{"formula": "upward diffusion of subsurface boron at the Ni/Si-terminated (111) facet of NiSi", "case": "axes b < a < c, 1.3 B atoms/nm², from its most stable site 2.15 to 4.3 Å deep to that up to 2.15 Å deep", "xc": "rev-vdW-DF2", "remark": "not checked against measurements; rough, as the saddle is mainly a motion of other atoms; the saddle leads to a state with a displaced host atom", "zero-point energy correction to the barrier [eV]": -0.02, "pre-exponential factor k0 of the rate coefficient at 300 °C [s⁻¹]": 7.6e+12}